Simulation summary

- gas-phase dissociative ionization e⁻ + Si(NMe2)(OMe)2 → Si(NMe2)(OMe)⁺ + OCH3 + 2 e⁻: ωB97M-V//ωB97X-D3(BJ) (remark: not checked against measurements) thermochemical threshold at 0 K 10.69 eV
- breaking of the Hf-O bond in a cluster model of HfO2, Hf(OH)3-OHf(OH)3, on reaction with F⁻ in the aqueous phase, 1 further explicit water, etchant at 1 mol/L, a path on which the metal first binds the new group: ωB97M-V/SMD//B3LYP-D4 (remark: this method missed its lab check; includes the metal's uptake of water; the metal may hold too few waters; with so few waters the separated reactants lie too high, so the etchant seems too reactive; forms with a further bridge, which can be much lower, were left out) Gibbs energy ΔG of the post-reactive complex relative to the reactants at infinite separation (25 °C) -49.7 kJ/mol
- body-centered cubic sodium, r2SCAN structure: HSE06 + Boltzmann transport with a constant relaxation time (remark: the same calculation in r2SCAN missed its lab check on Hall coefficients for a constant mean free path) ordinary Hall coefficient R_0 in the weak-field limit at 295 K (negative for electron-like carriers) -2.35 ×10⁻¹⁰ m³/C
- the gas-phase reaction SnCl3(OiPr) → SnCl2(OiPr) + Cl: r2SCAN-D4//PBE0-D3(BJ) bond dissociation enthalpy (BDE) at 298 K 341.7 kJ/mol
- SiMe3Cl adsorbed on bare β-Ga2O3(010), coverage 0.73 per nm², intact: r2SCAN+rVV10 (remark: the surface is metastable, as it has a lower form; at best metastable, as a reacted form is lower in r2SCAN+rVV10) minimum Cl-Ga distance between adsorbate Cl and surface Ga 2.44 Å, largest Si-Cl bond length change upon adsorption 0.080 Å, largest Si-C bond length change upon adsorption -0.016 Å
- strontium digermanide (space group P-3m1), r2SCAN structure: LAK + Boltzmann transport with a constant relaxation time (remark: the same calculation in r2SCAN missed its lab check on Hall coefficients for a constant mean free path; the mean Hall coefficient's sign depends on the scattering that is assumed; so anisotropic that a polycrystal's value can lie far from the mean) low-field Hall coefficient R_0 for H ∥ a at T = 295 K 130 ×10⁻¹⁰ m³/C, ordinary weak-field Hall coefficient at 295 K with the field along the c axis (negative for electron-like carriers) 40.4 ×10⁻¹⁰ m³/C, ordinary Hall effect (OHE) coefficient averaged over orientations at 295 K (weak field, negative for electrons) 100 ×10⁻¹⁰ m³/C
- MnP-type NiSi (space group Pnma), vacancy of Ni: RPBE (remark: not checked against measurements) lowest principal elastic dipole moment (positive sign: defect expands the lattice) -5.9 eV, second-largest principal component of the elastic dipole tensor (positive if the defect expands the lattice) -4.8 eV, highest principal component of the elastic dipole tensor, P_max (positive for expansion of the host) -3.8 eV
- Al8Mo3 (space group C2/m), jump of one matrix molybdenum atom into an adjacent vacant molybdenum site, 3.33 Å jump with fractional vector -0.19, 0, -0.32, from the 4i Mo site to an equivalent one, cell with β = 101°: LAK + a wind-force scattering model (remark: the same calculation in r2SCAN missed its lab check; the scattering model may not suit this case; may be far off, as the crystal has few carriers; the calculated sign isn't robust; its sign is often wrong in transition metals) electron-wind coefficient K = Z*_wind ρ for current along the jump (negative for a push along the electron flow) -3448 μΩ cm
- Ti2CN (space group I41/amd), W migration by the interstitial mechanism, an ordered alloy: r²SCAN (remark: not checked against measurements) migration energy along [100] 1.12 eV, migration energy for three-dimensional diffusion 1.30 eV, solution energy at the highest saddle point, relative to bulk W 11.84 eV, true interstitial energy above the ground-state configuration on a host lattice site 0.01 eV, migration barrier for purely interstitial diffusion, without occupying a host lattice site 1.29 eV
- fluorinated (111) surface of cubic bixbyite Y2O3, 3.1 F atoms/nm², reaction Y* + 3 F* + SiCl4(g) → Y vacancy + YF2Cl(g) + SiFCl3(g) at a top Y atom (originally bonded to 3 O and 3 F), 1.94 nm² cell: rev-vdW-DF2//r2SCAN+rVV10 (remark: r2SCAN+rVV10 missed its lab check on which materials etch) overall reaction energy per atom removed 7.45 eV
- Cl-covered Si(001)-2×1, band of the Ge-Cl stretch of Cl bonded to Ge (one mode per cell) at the reacting site before the step H(g) + Cl* → HCl(g) (at a surface Ge atom next to Si), 2.4 nm² cell: GGA-PBEsol (remark: not checked against measurements; rough, from few k-points) I_IR per cell (in-plane, x + y) 16 km/mol
- intermediate in the aqueous cleavage of the Si-O bond of Si(OH)3-OH by F⁻ with NH4⁺, 3 further explicit waters, etchant at 1 mol/L, its parts already together, associative path; at this point: adduct: ωB97M-V/SMD//B3LYP-D4 Wiberg index of the scissile Si–O bond to the leaving group 0.56, IAO charge on the central Si atom 1.91 e, charge of the departing O atom in the intrinsic atomic orbital basis -0.91 e, Wiberg bond order (WBO) of the new silicon–fluorine bond 0.46